HSE predicts that AlInN2 [P3m1, trigonal] (+1.5% strain along the [0001] axis, no transverse cell relaxation) has a computed band gap of 1.6 eV. As measured, Al0.5In0.5N (alloy, wurtzite, P63mc) has an optical gap of 2.56 eV (film, sputtered on sapphire, degenerate n-type 10^20-10^21 cm-3, Burstein-Moss shifted).
LDA (VWN) gives β1-AlCu3 [Fm-3m, cubic] ((111)-plane biaxial strain: +2%) a computed band gap of 0.0 eV.
DD-PBE0 gives PtS2Cl2 [C2/m] (+1.6% uniaxial strain along [010]) a computed band gap of 1.1 eV.
M08-SO predicts that wurtzite-derived Mg2SbN3 [Cmc21] has a computed band gap of 5.0 eV.
GW (G0W0@r2SCAN) gives CaAl2Si2O8 [P-3] a computed band gap of 8.1 eV.
GGA-PBEsol predicts that Al3P2As [P-4m2] (at 1 GPa) has a computed band gap of 1.3 eV.
LDA gives AlGaMgS3Te [P1, triclinic] a computed band gap of 2.0 eV.
HSE06+D3(BJ) predicts that SnBr2I2 [C2/c, monoclinic] (at 1.5 gigapascals) has a computed band gap of 2.8 eV.